First-principles data

According to DFT (r2SCAN), rhombohedral Cs3La3O8Pu (R-3m, rhombohedral) has an E_form of -2.9 eV per atom.
According to DFT (r2SCAN), orthorhombic Ba2BiO5Sr (Cmc21, orthorhombic) has an E_form of -2.3 eV per atom.
According to DFT (r2SCAN), monoclinic CaO8P2Ru (C2/m, monoclinic) has an E_form of -2.3 eV per atom.
At the r²SCAN+rVV10 level, orthorhombic EuTe4U (Imm2, orthorhombic) shows an E_form of -1.2 eV per atom.